DFT results

| Crystal | Space group | System | Method | Result |
|---|---|---|---|---|
| Ge$_2$NiRu | No. 123 | (110) surface, 4.3 Å thin film | GGA-PBE | work function 4.64 eV |
| rock-salt ZrC | Fm-3m | (110) surface, 6.6 Å film | GGA-PBEsol | mean nearest-neighbor separation 2.171 Å; z$_{max}$ − z$_{min}$ of the slab's atomic positions 4.692 Å; shortest interatomic distance 2.164 Å |
| ordered In$_{0.5}$Ga$_{0.5}$Sb | No. 156 | (11$\bar{2}$0) surface, 9.1 Å thin film | PET-OMat-S (machine-learned potential) | specific surface energy 0.32 J m⁻² |
| Br$_3$Cr | No. 148 | two-dimensional (2D) nanosheet, 1L nanosheet | DFT-LDA | electron affinity (EA) 4.99 eV |